a shorted capacitor of tetragonal (P4mm) PbTiO3 (001) between Au(001) electrodes, 16 cation planes thick, ending in TiO2 below and PbO above, fcc Au strained to fit the film, abrupt single-domain model, polarized toward the top interface, at the interface that the polarization points away from by r2SCAN+rVV10 (remark: not checked against measurements; the electrode is strained by up to 5.7%) → surface density of contacts between the film's O and the electrode's Au 13.3 per nm², minimum d(O–Au) across the interface (film O, electrode Au) 2.26 Å, mean contact distance d(O_film–Au_electrode) 2.27 Å, surface density of contacts between the film's Ti and the electrode's Au 26.6 per nm², minimum d(Ti–Au) across the interface (film Ti, electrode Au) 3.21 Å, mean contact distance d(Ti_film–Au_electrode) 3.21 Å